Simulation summary

At the PET-OMat-S (machine-learned potential) level, thorium diantimonide (space group P4/nmm, No. 129) (+1.5% equibiaxial strain in (110)) shows a strain energy of 6.046 meV/atom and an avg. in-plane stress (+ = tension) of 2.126 GPa.

According to SevenNet-0 (machine-learned potential), rhombohedral BTO (space group R3m, No. 160) (under uniaxial strain of -3% in the [0001] direction) has a strain energy of 7.626 meV/atom and an applied uniaxial stress (σ > 0 for tension) of -6.254 GPa.

According to PET-OMat-S (machine-learned potential), cubic SrVO3 (space group Pm-3m) (-1.5% biaxial strain in the (110) plane, other dimensions held) has a strain energy of 6.589 meV/atom and an avg. in-plane stress (+ = tension) of -6.155 GPa.

At the PET-OMAD-S (machine-learned potential) level, La3ScO6 (space group R-3, No. 148) (-1% equibiaxial strain in (11-20)) shows a strain energy of 1.358 meV/atom and an avg. in-plane stress (+ = tension) of -1.381 GPa.